Calculated properties

Calculations on the reaction Si* + F* + Ga(NMe2)3(g) → Si(NMe2)* + GaF(NMe2)2(g) at a top Si atom (originally bonded to 3 O and 1 F) on (101) surface of α-cristobalite SiO2 with 4.9 F/nm² (lateral cell area of 1.63 nm²) with rev-vdW-DF2//r2SCAN+rVV10 (remark: not checked against measurements) yield a reaction energy for uptake of the ligand of -0.08 eV. With r2SCAN+rVV10, we obtain for the reaction Cu(hfac)* + Hhfac(g) → Cu(hfac)2* + H* (on O) at a top Cu atom (originally bonded to 3 O) on bare CuO(111) (1.39 nm² cell) (remark: not checked against measurements; a state may be metastable; crowded by its periodic images; r2SCAN+rVV10 distorts this crystal's cell) a reaction energy for uptake of the ligand of -1.36 eV. Calculations on the reaction Ti(OCH3)3* + CH3OH(g) → Ti(OCH3)4* + H* (on O) at a top Ti atom (originally bonded to 5 O) on bare r-TiO2(110) (r = rutile) (lateral cell area of 1.15 nm²) with ωB97M-V//r2SCAN+rVV10 (remark: not checked against measurements; a state may be metastable; sensitive to the slab's thickness) yield a reaction energy for uptake of the ligand of -0.81 eV. Calculations on the reaction Ni(acac)* + Hacac(g) → Ni(acac)2* + H* (on O) at a top Ni atom (originally bonded to 5 O) on (100)-oriented NiO with a clean surface (lateral cell area of 1.38 nm²) with rev-vdW-DF2//r2SCAN+rVV10 (remark: not checked against measurements; crowded by its periodic images) yield a reaction energy for uptake of the ligand of -1.19 eV. With RPBE//r2SCAN+rVV10, we obtain for the reaction Hf* + Htfac(g) → Hf(tfac)* + H* (on O) (tfac = trifluoroacetylacetonate) at a top Hf atom (originally bonded to 6 O) on adsorbate-free m-HfO2(-111) (lateral cell area of 1.31 nm²) (remark: not checked against measurements) a reaction energy for uptake of the ligand of -0.81 eV. Calculations on the reaction Sn* + F* + SiH4(g) → SnH* + SiH3F(g) at a top Sn atom (originally bonded to 5 O and 1 F) on fluorinated rutile SnO2(110) (9.3 F/nm²) (lateral cell area of 1.29 nm²) with ωB97M-V//r2SCAN+rVV10 (remark: not checked against measurements; a state may be metastable; sensitive to the slab's thickness) yield a reaction energy for uptake of the ligand of -0.77 eV. Calculations on the reaction Sn(NMe2)* + F* + Ga(NMe2)3(g) → Sn(NMe2)2* + GaF(NMe2)2(g) at a top Sn atom (originally bonded to 6 F) on SnF4(001) surface (lateral cell area of 1.65 nm²) with rev-vdW-DF2//r2SCAN+rVV10 (remark: not checked against measurements; a state may be metastable) yield a reaction energy for uptake of the ligand of -0.38 eV. With r2SCAN+rVV10, we obtain for the reaction Sc(CH3)* + F* + Al(CH3)3(g) → Sc(CH3)2* + AlF(CH3)2(g) at a top Sc atom (originally bonded to 5 F) on fivefold-coordinated site on ScF3(100) (lateral cell area of 1.62 nm²) (remark: not checked against measurements; a state may be metastable) a reaction energy for uptake of the ligand of 1.26 eV.